| compound | space group | theory | remark | result | experimental value |
|---|---|---|---|---|---|
| ZrTiMoPt | F-43m | r²SCAN | - | states at the Fermi level per eV per atom of its element (Zr 4d) 0.30; states at the Fermi level per eV per atom of its element (Ti 3d) 0.54; states at the Fermi level per eV per atom of its element (Mo 4d) 0.27; states at the Fermi level per eV per atom of its element (Pt 5d) 0.32 | - |
| Ce2Ni3Os | R-3m | r²SCAN | - | plasma frequency 3.19 eV; rms Fermi velocity 2.38 ×10⁵ m/s; resistivity times mean free path 12.3 ×10⁻¹⁶ Ω m²; lowest plasma frequency 3.18 eV; highest plasma frequency 3.19 eV; resistivity times mean free path along best axis 12.1 ×10⁻¹⁶ Ω m² | - |
| Pt3Sn2 | Cmcm, #63 | r²SCAN | - | states at the Fermi level 0.35 per eV per atom | - |
| LiSrWF8 | I-4, #82 | r2SCAN+U | - | nearest neighbours (Li–F) 1.89 Å; nearest neighbours (W–F) 1.97 Å; nearest neighbours (Sr–F) 2.45 Å | - |
| La3YSb4 | Cmmm, #65 | HSE06 | - | computed band gap 0.0 eV | - |
| Cr(C3H6O)2(SCN)2 | P-1 | HSE06 | - | computed band gap 2.6 eV | - |
| SmAuPb | P63/mmc, #194 | r²SCAN | - | permittivity at 633 nm (ε1) -1.1; permittivity at 633 nm (ε2) 19 | - |
| LaZn6Ga2 | P4/mmm | r²SCAN | - | reflectance (450 nm) 66 %; reflectance (550 nm) 65 %; reflectance (633 nm) 66 %; reflectance (650 nm) 66 % | - |
| ScNbRu2 | P4/mmm, #123 | r²SCAN | - | permittivity at 633 nm (ε1) 17; permittivity at 633 nm (ε2) 36 | - |
| Ba4CoTaO8 | Cmmm, #65 | r2SCAN+U | - | gap slope with pressure -0.1 meV/GPa; computed gap slope with log volume 0.01 eV; computed least direct gap slope with log volume -0.20 eV; log moment slope with log volume 0.03; hydrostatic bulk modulus 101 GPa | - |
| CaPd2Ge | Cmcm, #63 | r²SCAN | - | plasma frequency 4.42 eV; rms Fermi velocity 6.09 ×10⁵ m/s; resistivity times mean free path 16.6 ×10⁻¹⁶ Ω m²; lowest plasma frequency 2.17 eV; highest plasma frequency 5.20 eV; resistivity times mean free path along best axis 12.1 ×10⁻¹⁶ Ω m² | - |
| TiW4 | C2/m | r²SCAN | - | elastic constant (C46) -12.1 GPa | - |
| RbRa2Ni2F9 | R3m, #160 | r2SCAN+U shifted to the HSE06 gap | - | onset of direct absorption at 1 per μm 6.42 eV; computed onset above band gap 0.06 eV; onset of direct absorption at 10 per μm 6.74 eV; direct absorption at 589 nm 0.00 per μm; efficiency of an ideal solar cell 0.5 μm thick by direct absorption 0.0 % | - |
| Rb2KRuO4 | C2 | HSE06 | - | sizes of the largest moments within atomic spheres (Ru) 0.49 μB | - |
| Dy3CuSiSe7 | P63, #173 | r²SCAN | 4f levels left out | energy above hull 0.0 meV/atom; density 6.82 g/cm³ | density = 6.689 g/cm³ (hexagonal, calculated from X-ray cell) |
| Ra2Ca2Sb2O | I4/mmm | r2SCAN+rVV10 | - | hole mass (in the ab plane) 0.21 m_e; hole mass (along c) 2.0 m_e | - |
| ordered InAs0.5P0.5 | P-4m2, #115 | HSE06 | - | computed band gap 0.9 eV | - |
| Cs3Bi2P3S12 | P21/c, #14 | r²SCAN | - | r2SCAN gap without the coupling 2.22 eV | - |
| RbKTiCl6 | P312 | r2SCAN+rVV10 | - | electron density of states mass 14 m_e; effective density of conduction states at 300 K 1.3e+21 per cm³; distance to the next conduction band 0.00 eV; hole mass 19 m_e; hole density of states mass 25 m_e; effective density of valence states at 300 K 3.1e+21 per cm³ | - |
| FeRhPt2 | Cmmm, #65 | r²SCAN | - | reflectance (450 nm) 67 %; reflectance (550 nm) 69 %; reflectance (633 nm) 71 %; reflectance (650 nm) 71 % | - |
| MgPt5P | P4/mmm, #123 | r²SCAN | - | interband ε2 (3 eV) 16; interband ε2 (5 eV) 6.8 | - |
| TlMn(CO3)2 | P-1 | HSE06 | - | computed band gap 2.7 eV | - |
| Li6NBrCl2 | C2/m | r2SCAN shifted to the HSE06 gap | - | refractive index at 589 nm (at 20° from c) 1.77; refractive index at 589 nm (along b) 1.81; refractive index at 589 nm (at 14° from a) 1.81 | - |
| Ba2AgPuS5 | Cmc21 | r2SCAN+rVV10 | - | states at Fermi level with spin-orbit coupling 0.55 per eV per atom | - |